Calculated properties

Calculations on hydroxylated monoclinic HfO2(001), with 7.6 bridging OH per nm², after adsorbing 0.9 HF per nm² (1.05 nm² cell) with r²SCAN+rVV10 yield a mean Bader charge (added F bonded to 1 Hf) of -0.78 e and a mean F-Hf bond length (added F bonded to 1 Hf) of 1.998 Å.

Calculations on AlN(10-10), with one NH2 on each top Al and one H on each top N, after adsorbing 6.5 HF per nm² (0.93 nm² cell) with r²SCAN+rVV10 yield a mean Bader charge (added F bonded to 1 Al) of -0.89 e and a mean F-Al bond length (added F bonded to 1 Al) of 1.685 Å.

With r²SCAN+rVV10, we obtain for hydroxylated α-phase Al2O3(0001) with 15.3 bridging OH per nm², after replacing 10.2 OH per nm² with Br (1.37 nm² cell) (remark: a rebuilt layer, which a real surface needn't reach) a mean Bader charge (added Br bonded to 1 Al) of -0.78 e and a mean Br-Al bond length (added Br bonded to 1 Al) of 2.289 Å.

With r²SCAN+rVV10, we obtain for initially bare α-MoO3(010), after adsorbing 7.0 HF per nm² (1.29 nm² cell) (remark: a rebuilt layer, which a real surface needn't reach; the slab may be too thin) a mean Bader charge (added F bonded to 1 Mo) of -0.60 e and a mean F-Mo bond length (added F bonded to 1 Mo) of 1.858 Å.

With r²SCAN+rVV10, we obtain for H-saturated Si(110) (one H bonded to each top Si atom) after 1.6 HF per nm² have been adsorbed (1.25 nm² cell) (remark: a rebuilt layer, which a real surface needn't reach) a mean Bader charge (added F bonded to 1 Si) of -0.87 e and a mean F-Si bond length (added F bonded to 1 Si) of 1.593 Å.

Calculations on I-covered Al(111) at a coverage of 3.6 I atoms/nm², starting from the clean surface (0.83 nm² cell) with r²SCAN+rVV10 yield a mean Bader charge (added I bonded to 2 Al) of -0.69 e and a mean I-Al bond length (added I bonded to 2 Al) of 2.867 Å.

With r²SCAN+rVV10, we obtain for HF/m-ZrO2(-111) at a coverage of 6.8 HF per nm², starting from the clean surface (1.33 nm² cell) (remark: a rebuilt layer, which a real surface needn't reach) a mean Bader charge (added F bonded to 1 Zr) of -0.74 e and a mean F-Zr bond length (added F bonded to 1 Zr) of 1.979 Å.

Calculations on the hydroxylated (0001) surface of α-quartz SiO2, initially with 9.7 geminal silanol groups nm⁻², after adsorbing 4.2 HF nm⁻² (1.44 nm² cell) with r²SCAN+rVV10 (remark: a rebuilt layer, which a real surface needn't reach) yield a mean Bader charge (added H bonded to 1 O) of 0.61 e and a mean H-O bond length (added H bonded to 1 O) of 0.969 Å.

Calculations on O-covered Ru(10-10) at a coverage of 13.1 O atoms/nm², starting from the clean surface (0.92 nm² cell) with r²SCAN+rVV10 (remark: r2SCAN+rVV10's magnetism here may be an artefact) yield a mean Bader charge (added O bonded to 3 Ru) of -0.82 e and a mean O-Ru bond length (added O bonded to 3 Ru) of 2.004 Å.

Calculations on rearranged NH2/NH-terminated amorphous Si3N4 after replacement of 1.7 NH2/nm² with F (1.16 nm² cell) with r²SCAN+rVV10 (remark: one patch of a glass that a learned potential made) yield a mean Bader charge (added F bonded to 1 Si) of -0.89 e and a mean F-Si bond length (added F bonded to 1 Si) of 1.611 Å.

With r²SCAN+rVV10, we obtain for initially bare amorphous InGaZnO4, after adsorbing 5.2 H per nm² (1.16 nm² cell) (remark: a rebuilt layer, which a real surface needn't reach; one patch of a glass that a learned potential made) a mean Bader charge (added H bonded to 1 O) of 0.59 e and a mean H-O bond length (added H bonded to 1 O) of 0.969 Å.

Calculations on GaN(0001), with OH on three in four of the top Ga atoms and H2O on the rest, after adsorbing 7.6 HCl per nm² (1.05 nm² cell) with r²SCAN+rVV10 (remark: a rebuilt layer, which a real surface needn't reach; the polar slab has an unscreened field; the starting surface has a lower form) yield a mean Bader charge (added Cl bonded to 1 Ga) of -0.61 e and a mean Cl-Ga bond length (added Cl bonded to 1 Ga) of 2.169 Å.

Calculations on bare NiAl(110) following chlorine adsorption, 4.3 × 10¹⁴ cm⁻² Cl added (0.92 nm² cell) with r²SCAN+rVV10 yield a mean Bader charge (added Cl bonded to 1 Al and 1 Ni) of -0.74 e, a mean Cl-Ni bond length (added Cl bonded to 1 Al and 1 Ni) of 2.376 Å and a mean Cl-Al bond length (added Cl bonded to 1 Al and 1 Ni) of 2.292 Å.

Calculations on hydroxylated rutile SnO2(110), with 4.7 terminal OH and 4.7 bridging OH per nm², after adsorbing 6.2 HF per nm² (1.29 nm² cell) with r²SCAN+rVV10 (remark: sensitive to the slab's thickness) yield a mean Bader charge (added F bonded to 1 Sn) of -0.76 e and a mean F-Sn bond length (added F bonded to 1 Sn) of 1.967 Å.

With r²SCAN+rVV10, we obtain for the initially bare rutile TiO2(110) surface at HF coverage of 0.9 nm⁻² (1.15 nm² cell) (remark: sensitive to the slab's thickness) a mean Bader charge (added F bonded to 1 Ti) of -0.63 e and a mean F-Ti bond length (added F bonded to 1 Ti) of 1.782 Å.

Calculations on Ge(100)-p(2×2) + 12.5 N/nm², adsorbed on the bare buckled-dimer surface (1.28 nm² cell) with r²SCAN+rVV10 (remark: a rebuilt layer, which a real surface needn't reach) yield a mean Bader charge (added N bonded to 3 Ge) of -1.55 e and a mean N-Ge bond length (added N bonded to 3 Ge) of 1.905 Å.

Calculations on N-covered Ni(100) at a coverage of 8.3 N atoms/nm², starting from the clean surface (0.96 nm² cell) with r²SCAN+rVV10 (remark: its electronic state is in doubt) yield a mean Bader charge (added N bonded to 4 Ni) of -1.06 e and a mean N-Ni bond length (added N bonded to 4 Ni) of 1.807 Å.

Calculations on initially clean TiN(100) with 5.6 nm⁻² of N replaced, each by 2 O (0.71 nm² cell) with r²SCAN+rVV10 (remark: a rebuilt layer, which a real surface needn't reach) yield a mean Bader charge (added O bonded to 2 Ti) of -1.07 e and a mean O-Ti bond length (added O bonded to 2 Ti) of 1.842 Å.

With r²SCAN+rVV10, we obtain for F/O/Mo(110) (21.5 F nm⁻² adsorbed after ½ ML O in threefold hollows with 2×1 order) (1.12 nm² cell) (remark: a rebuilt layer, which a real surface needn't reach) a mean Bader charge (added F bonded to 2 Mo) of -0.64 e and a mean F-Mo bond length (added F bonded to 2 Mo) of 2.038 Å.

Calculations on O-covered W(110) at a coverage of 1.2 O atoms/nm², starting from the clean surface (0.85 nm² cell) with r²SCAN+rVV10 yield a mean Bader charge (added O bonded to 3 W) of -1.17 e and a mean O-W bond length (added O bonded to 3 W) of 2.050 Å.

Calculations on initially clean MgO(100) with 5.7 nm⁻² of O replaced, each by 2 F (1.41 nm² cell) with r²SCAN+rVV10 (remark: a rebuilt layer, which a real surface needn't reach) yield a mean Bader charge (added F bonded to 3 Mg) of -0.91 e and a mean F-Mg bond length (added F bonded to 3 Mg) of 2.009 Å.

With r²SCAN+rVV10, we obtain for initially bare bixbyite In2O3(111), after adsorbing 3.4 HF per nm² (1.78 nm² cell) (remark: a rebuilt layer, which a real surface needn't reach) a mean Bader charge (added F bonded to 2 In) of -0.79 e and a mean F-In bond length (added F bonded to 2 In) of 2.217 Å.

With r²SCAN+rVV10, we obtain for F-covered Cu(111) at a coverage of 27.3 F atoms/nm², starting from the clean surface (0.66 nm² cell) (remark: a rebuilt layer, which a real surface needn't reach) a mean Bader charge (added F bonded to 3 Cu) of -0.72 e and a mean F-Cu bond length (added F bonded to 3 Cu) of 2.031 Å.

With r²SCAN+rVV10, we obtain for a reconstructed, initially bare β-Ga2O3(010) surface with 10.2 HCl/nm² adsorbed (1.37 nm² cell) (remark: a rebuilt layer, which a real surface needn't reach) a mean Bader charge (added Cl bonded to 1 Ga) of -0.60 e and a mean Cl-Ga bond length (added Cl bonded to 1 Ga) of 2.191 Å.